Simulation summary

- w-GaN:La with La at 16.7% of cation sites, (0001) film, in-plane biaxial strain +1%, a single quasi-random Ga40La8N48 configuration, best (lowest) unconstrained path found for reversing P in 48 f.u.: HSE06 on r2SCAN+rVV10 geometries calculated energy band gap (at the transition state) 2.38 eV
- gaseous CFBr3, name: tribromofluoromethane: B2GP-PLYP-D3(BJ)//ωB97X-D3(BJ) (remark: not checked against measurements) adiabatic ionization energy (rearranged cation) 10.26 eV, vertical first electron affinity 0.39 eV, EA_ad 1.38 eV, negative-ion vertical detachment energy 2.80 eV
- gas-phase dissociative ionization e⁻ + ReO2Me → Re(O)Me + O⁺ + 2 e⁻: ωB97M-V//ωB97X-D3(BJ) (remark: not checked against measurements) reaction threshold energy from thermochemistry at 0 K 20.48 eV
- monoclinic hafnium oxide, Cd replacing Hf, μ_tot(q = +1) = 1 μB, μ_tot(q = 0) = 0 μB: HSE (remark: the same atoms are lower as another defect) mass-weighted lattice relaxation ΔQ between the +1 and 0 charge states 3.05 amu^½ Å, maximum displacement of any atom between the q = +1 and q = 0 geometries 0.19 Å